Calculated properties

At the r2SCAN level, As on Si's site next to a vacancy of Si in 4H-SiC (space group P63mc) (on the quasi-cubic site of Si and the quasi-cubic site of Si, net spin 2 μB at charge -1 and 1 μB at charge -2) (remark: the spin is unsure; such values missed their lab check) shows a relaxation energy (charge -1, from the geometry of charge -2) of 0.29 eV, a Huang Rhys factor (charge -1, from the geometry of charge -2) of 4.0, an effective phonon energy (charge -1, along the -1/-2 configuration coordinate) of 63 meV, a relaxation energy (charge -2, from the geometry of charge -1) of 0.28 eV, a Huang Rhys factor (charge -2, from the geometry of charge -1) of 3.6 and an effective phonon energy (charge -2, along the -1/-2 configuration coordinate) of 65 meV.

According to HSE06, the complex formed by Sn substituting for Ga and a H interstitial (Sn_Ga–Hᵢ) in wurtzite gallium nitride (space group P6₃mc) (spin magnetic moments of 1 and 0 μB in charge states +1 and 0, respectively, metastable in charge state +1) (remark: one charge is never the lowest (negative U); such values missed their lab check) has a relaxation energy (charge +1, from the geometry of charge 0) of 0.79 eV, a Huang Rhys factor (charge +1, from the geometry of charge 0) of 19, an effective phonon energy (charge +1, along the +1/0 configuration coordinate) of 38 meV, a relaxation energy (charge 0, from the geometry of charge +1) of 1.11 eV, a Huang Rhys factor (charge 0, from the geometry of charge +1) of 21 and an effective phonon energy (charge 0, along the +1/0 configuration coordinate) of 49 meV.

According to HISS, the complex formed by S substituting for O and Sn substituting for Si (S_O–Sn_Si) in low quartz (silica) (spin magnetic moments of 1 and 0 μB in charge states +1 and 0, respectively) (remark: such values missed their lab check) has a relaxation energy (charge +1, from the geometry of charge 0) of 1.13 eV, a Huang Rhys factor (charge +1, from the geometry of charge 0) of 49, an effective phonon energy (charge +1, along the +1/0 configuration coordinate) of 17 meV, a relaxation energy (charge 0, from the geometry of charge +1) of 1.29 eV, a Huang Rhys factor (charge 0, from the geometry of charge +1) of 47 and an effective phonon energy (charge 0, along the +1/0 configuration coordinate) of 22 meV.

At the DD-r2SCAN level, Zn substituting for Hf (Zn_Hf) in ordered Hf₀.₅Zr₀.₅O₂ (space group Pc) (spin magnetic moments of 1 and 0 μB in charge states -1 and -2, respectively) (remark: one charge is never the lowest (negative U); such values missed their lab check) shows a relaxation energy (charge -1, from the geometry of charge -2) of 1.19 eV, a Huang Rhys factor (charge -1, from the geometry of charge -2) of 34, an effective phonon energy (charge -1, along the -1/-2 configuration coordinate) of 30 meV, a relaxation energy (charge -2, from the geometry of charge -1) of 1.45 eV, a Huang Rhys factor (charge -2, from the geometry of charge -1) of 38 and an effective phonon energy (charge -2, along the -1/-2 configuration coordinate) of 34 meV.

At the HISS level, the complex formed by Ti substituting for Al and a H interstitial (Ti_Al–Hᵢ) in 2H-aluminum nitride (spin magnetic moments of 1 and 0 μB in charge states +1 and 0, respectively, metastable in charge state 0) (remark: one charge is never the lowest (negative U); a lower electronic state was found; such values missed their lab check) shows a relaxation energy (charge +1, from the geometry of charge 0) of 0.84 eV, a Huang Rhys factor (charge +1, from the geometry of charge 0) of 11, an effective phonon energy (charge +1, along the +1/0 configuration coordinate) of 65 meV, a relaxation energy (charge 0, from the geometry of charge +1) of 0.79 eV, a Huang Rhys factor (charge 0, from the geometry of charge +1) of 11 and an effective phonon energy (charge 0, along the +1/0 configuration coordinate) of 61 meV.

At the HISS level, a F interstitial (Fᵢ) in cubic indium oxide (spin magnetic moments of 2 and 1 μB in charge states +1 and 0, respectively) (remark: the same atoms are lower as another defect; from an extrapolated curve; such values missed their lab check) shows a relaxation energy (charge +1, from the geometry of charge 0) of 1.09 eV and a Huang Rhys factor (charge +1, from the geometry of charge 0) of 38.

According to DD-r2SCAN, B on Mg's site in MgO (space group Fm-3m) (net spin 0 μB at charge +1 and 1 μB at charge 0) (remark: such values missed their lab check) has a relaxation energy (charge +1, from the geometry of charge 0) of 2.19 eV, a Huang Rhys factor (charge +1, from the geometry of charge 0) of 26, an effective phonon energy (charge +1, along the +1/0 configuration coordinate) of 81 meV, an effective phonon energy (charge 0, along the +1/0 configuration coordinate) of 81 meV and an emission width at 0 K (hole capture at charge 0) of 0.95 eV.

According to HISS, the complex formed by substitutional Ge and a N interstitial (Ge_Si–Nᵢ) in diamond cubic silicon (spin magnetic moments of 1 and 0 μB in charge states 0 and -1, respectively, metastable in charge state 0) (remark: such values missed their lab check) has a relaxation energy (charge 0, from the geometry of charge -1) of 0.18 eV, a Huang Rhys factor (charge 0, from the geometry of charge -1) of 7.5, an effective phonon energy (charge 0, along the 0/-1 configuration coordinate) of 24 meV, a relaxation energy (charge -1, from the geometry of charge 0) of 0.19 eV, a Huang Rhys factor (charge -1, from the geometry of charge 0) of 10 and an effective phonon energy (charge -1, along the 0/-1 configuration coordinate) of 18 meV.

According to r2SCAN, the complex formed by C substituting for O and a H interstitial (C_O–Hᵢ) in beta-gallium oxide (3-fold Ga-coordinated O site, mean distance 1.91 Å, total magnetic moment 1 μB for q = +2 and 0 μB for q = +1, metastable configuration for q = +1) (remark: it has rearranged away from the named sites; one charge is never the lowest (negative U); such values missed their lab check) has a relaxation energy (charge +2, from the geometry of charge +1) of 1.31 eV, a Huang Rhys factor (charge +2, from the geometry of charge +1) of 29, an effective phonon energy (charge +2, along the +2/+1 configuration coordinate) of 39 meV, a relaxation energy (charge +1, from the geometry of charge +2) of 1.79 eV, a Huang Rhys factor (charge +1, from the geometry of charge +2) of 36 and an effective phonon energy (charge +1, along the +2/+1 configuration coordinate) of 47 meV.

According to HSE06, the complex formed by In substituting for Hf and Lu substituting for Hf (In_Hf–Lu_Hf) in monoclinic hafnium oxide (space group P2₁/c) (spin magnetic moments of 0 and 1 μB in charge states 0 and -1, respectively) (remark: one charge is never the lowest (negative U); from an extrapolated curve; such values missed their lab check) has a relaxation energy (charge 0, from the geometry of charge -1) of 2.81 eV.

At the HISS level, Pb substituting for Zn (Pb_Zn) in zinc blende ZnS (spin magnetic moments of 1 and 0 μB in charge states +1 and 0, respectively) (remark: such values missed their lab check) shows a relaxation energy (charge +1, from the geometry of charge 0) of 0.46 eV, a Huang Rhys factor (charge +1, from the geometry of charge 0) of 14, an effective phonon energy (charge +1, along the +1/0 configuration coordinate) of 32 meV, a relaxation energy (charge 0, from the geometry of charge +1) of 0.52 eV, a Huang Rhys factor (charge 0, from the geometry of charge +1) of 16 and an effective phonon energy (charge 0, along the +1/0 configuration coordinate) of 32 meV.

At the r2SCAN level, C substituting for S (C_S) in 2H-molybdenum disulfide (spin magnetic moments of 0 and 1 μB in charge states 0 and -1, respectively) (remark: such values missed their lab check) shows a relaxation energy (charge 0, from the geometry of charge -1) of 0.08 eV, a Huang Rhys factor (charge 0, from the geometry of charge -1) of 2.4, an effective phonon energy (charge 0, along the 0/-1 configuration coordinate) of 32 meV, a relaxation energy (charge -1, from the geometry of charge 0) of 0.10 eV, a Huang Rhys factor (charge -1, from the geometry of charge 0) of 2.6 and an effective phonon energy (charge -1, along the 0/-1 configuration coordinate) of 37 meV.

According to HISS, Rh on C's site in C (space group Fd-3m) (net spin 1 μB at charge 0 and 0 μB at charge -1) (remark: the spin is unsure; such values missed their lab check) has a relaxation energy (charge 0, from the geometry of charge -1) of 0.38 eV, a Huang Rhys factor (charge 0, from the geometry of charge -1) of 14, an effective phonon energy (charge 0, along the 0/-1 configuration coordinate) of 28 meV, a relaxation energy (charge -1, from the geometry of charge 0) of 0.29 eV, a Huang Rhys factor (charge -1, from the geometry of charge 0) of 8.1 and an effective phonon energy (charge -1, along the 0/-1 configuration coordinate) of 35 meV.

At the DD-r2SCAN level, an O vacancy defect (v_O) in theta-alumina (space group C2/m) (O site with 3 Al ligands, mean bond length 1.79 Å, net spin moment 0 μB when the charge is 0 and 1 μB when it is -1) (remark: such values missed their lab check) shows a relaxation energy (charge 0, from the geometry of charge -1) of 1.33 eV, a Huang Rhys factor (charge 0, from the geometry of charge -1) of 20, an effective phonon energy (charge 0, along the 0/-1 configuration coordinate) of 60 meV, a relaxation energy (charge -1, from the geometry of charge 0) of 1.28 eV, a Huang Rhys factor (charge -1, from the geometry of charge 0) of 19 and an effective phonon energy (charge -1, along the 0/-1 configuration coordinate) of 61 meV.

At the HSE06 level, Rh on In's site in zinc-blende InP (space group F-43m) (net spin 1 μB at charge +1 and 2 μB at charge 0) (remark: the spin is unsure; such values missed their lab check) shows a relaxation energy (charge +1, from the geometry of charge 0) of 0.18 eV, a Huang Rhys factor (charge +1, from the geometry of charge 0) of 12, an effective phonon energy (charge +1, along the +1/0 configuration coordinate) of 14 meV, a relaxation energy (charge 0, from the geometry of charge +1) of 0.19 eV, a Huang Rhys factor (charge 0, from the geometry of charge +1) of 12 and an effective phonon energy (charge 0, along the +1/0 configuration coordinate) of 15 meV.

At the DD-r2SCAN level, Co substituting for La (Co_La) in hexagonal lanthanum oxide (space group P3̄m1) (spin magnetic moments of 3 and 2 μB in charge states -1 and -2, respectively, metastable in charge state -2) (remark: it has rearranged away from the named sites; from an extrapolated curve; such values missed their lab check) shows a relaxation energy (charge -2, from the geometry of charge -1) of 1.49 eV.

At the r2SCAN+rVV10 with HSE06 band edges level, C on Al's site in AlSb (space group F-43m) (remark: unreliable, as a larger cell changes the relaxation energy greatly; this method missed its lab check on levels) shows a relaxation energy (electron capture at charge +1) of 0.14 eV.

According to HSE06, Mn substituting for Ti (Mn_Ti) in rutile titanium dioxide (spin magnetic moments of 4 and 5 μB in charge states -1 and -2, respectively) (remark: depends on the cell's size; such values missed their lab check) has a relaxation energy (charge -1, from the geometry of charge -2) of 1.30 eV, a Huang Rhys factor (charge -1, from the geometry of charge -2) of 32, an effective phonon energy (charge -1, along the -1/-2 configuration coordinate) of 36 meV, a relaxation energy (charge -2, from the geometry of charge -1) of 1.22 eV, a Huang Rhys factor (charge -2, from the geometry of charge -1) of 32 and an effective phonon energy (charge -2, along the -1/-2 configuration coordinate) of 33 meV.

According to r2SCAN, Ga substituting for Zr (Ga_Zr) in monoclinic zirconia (spin magnetic moments of 3 and 2 μB in charge states +2 and +1, respectively) (remark: the same atoms are lower as another defect; one charge would lose its carrier to a band; from an extrapolated curve; such values missed their lab check) has a relaxation energy (charge +2, from the geometry of charge +1) of 0.51 eV and a Huang Rhys factor (charge +2, from the geometry of charge +1) of 15.

According to HISS, Nb substituting for Ge (Nb_Ge) in rutile germanium dioxide (spin magnetic moments of 0 and 1 μB in charge states +1 and 0, respectively) (remark: such values missed their lab check) has a relaxation energy (charge +1, from the geometry of charge 0) of 0.90 eV, a Huang Rhys factor (charge +1, from the geometry of charge 0) of 12, an effective phonon energy (charge +1, along the +1/0 configuration coordinate) of 66 meV, a relaxation energy (charge 0, from the geometry of charge +1) of 0.90 eV, a Huang Rhys factor (charge 0, from the geometry of charge +1) of 12 and an effective phonon energy (charge 0, along the +1/0 configuration coordinate) of 65 meV.

According to r2SCAN, Bi substituting for Sn (Bi_Sn) in cassiterite (tin dioxide) (spin magnetic moments of 0 and 1 μB in charge states +1 and 0, respectively) (remark: such values missed their lab check) has a relaxation energy (charge +1, from the geometry of charge 0) of 0.82 eV, a Huang Rhys factor (charge +1, from the geometry of charge 0) of 13, an effective phonon energy (charge +1, along the +1/0 configuration coordinate) of 56 meV, an effective phonon energy (charge 0, along the +1/0 configuration coordinate) of 50 meV and an emission width at 0 K (hole capture at charge 0) of 0.53 eV.

According to HISS, an O interstitial (Oᵢ) in C-type yttrium oxide (spin magnetic moments of 1 and 0 μB in charge states +1 and 0, respectively) (remark: from an extrapolated curve; such values missed their lab check) has a relaxation energy (charge +1, from the geometry of charge 0) of 1.67 eV and a Huang Rhys factor (charge +1, from the geometry of charge 0) of 53.

According to HISS, B on Ge's site next to S on Ge's site in diamond-cubic Ge (space group Fd-3m) (net spin 0 μB at charge +1 and 1 μB at charge 0) (remark: such values missed their lab check) has a relaxation energy (charge +1, from the geometry of charge 0) of 0.32 eV, a Huang Rhys factor (charge +1, from the geometry of charge 0) of 21, an effective phonon energy (charge +1, along the +1/0 configuration coordinate) of 16 meV, a relaxation energy (charge 0, from the geometry of charge +1) of 0.20 eV, a Huang Rhys factor (charge 0, from the geometry of charge +1) of 14 and an effective phonon energy (charge 0, along the +1/0 configuration coordinate) of 15 meV.

At the HSE06 level, Cr on B's site in BN (space group F-43m) (net spin 3 μB at charge 0 and 4 μB at charge -1) (remark: such values missed their lab check) shows a relaxation energy (charge 0, from the geometry of charge -1) of 0.56 eV, a Huang Rhys factor (charge 0, from the geometry of charge -1) of 7.6, an effective phonon energy (charge 0, along the 0/-1 configuration coordinate) of 62 meV, a relaxation energy (charge -1, from the geometry of charge 0) of 0.54 eV, a Huang Rhys factor (charge -1, from the geometry of charge 0) of 7.3 and an effective phonon energy (charge -1, along the 0/-1 configuration coordinate) of 61 meV.

According to HISS, Sb substituting for Zn (Sb_Zn) in wurtzite zinc oxide (spin magnetic moments of 1 and 0 μB in charge states +2 and +1, respectively) (remark: one charge is never the lowest (negative U); such values missed their lab check) has a relaxation energy (charge +2, from the geometry of charge +1) of 1.04 eV, a Huang Rhys factor (charge +2, from the geometry of charge +1) of 58, an effective phonon energy (charge +2, along the +2/+1 configuration coordinate) of 15 meV, a relaxation energy (charge +1, from the geometry of charge +2) of 0.97 eV, a Huang Rhys factor (charge +1, from the geometry of charge +2) of 36 and an effective phonon energy (charge +1, along the +2/+1 configuration coordinate) of 23 meV.

According to r2SCAN, W on In's site next to Zn on Ga's site in InGaZnO4 (space group P2/m) (with its cations ordered, on the In site with 6 O neighbours at a mean 2.19 Å, net spin 1 μB at charge +1 and 2 μB at charge 0, in a metastable form at charge +1) (remark: one charge would lose its carrier to a band; such values missed their lab check) has a relaxation energy (charge +1, from the geometry of charge 0) of 0.80 eV, a Huang Rhys factor (charge +1, from the geometry of charge 0) of 17, an effective phonon energy (charge +1, along the +1/0 configuration coordinate) of 40 meV, an effective phonon energy (charge 0, along the +1/0 configuration coordinate) of 38 meV and an emission width at 0 K (hole capture at charge 0) of 0.47 eV.

At the HSE06 level, Ni on Hf's site in HfSiO4 (space group I41/amd) (net spin 2 μB at charge 0 and 3 μB at charge -1) (remark: such values missed their lab check) shows a relaxation energy (charge -1, from the geometry of charge 0) of 5.18 eV.

At the r2SCAN with HSE06 band edges level, Ce substituting for Si (Ce_Si) in zinc blende Ge₀.₅Si₀.₅ (remark: not converged with the cell's size; a charge may not be stable; unreliable, as a larger cell changes the relaxation energy greatly; not checked against measurements) shows a relaxation energy (hole capture at charge -1) of 0.24 eV and a mean phonon energy (hole capture at charge -1) of 18 meV.

According to DD-r2SCAN, the complex formed by Hf substituting for Si and a N vacancy defect (Hf_Si–v_N) in β-silicon nitride (space group P6₃/m) (N site with 3 Si ligands, mean bond length 1.73 Å, net spin moment 0 μB when the charge is +1 and 1 μB when it is 0) (remark: such values missed their lab check) has a relaxation energy (charge +1, from the geometry of charge 0) of 0.88 eV, a Huang Rhys factor (charge +1, from the geometry of charge 0) of 21, an effective phonon energy (charge +1, along the +1/0 configuration coordinate) of 34 meV, a relaxation energy (charge 0, from the geometry of charge +1) of 0.93 eV, a Huang Rhys factor (charge 0, from the geometry of charge +1) of 21 and an effective phonon energy (charge 0, along the +1/0 configuration coordinate) of 36 meV.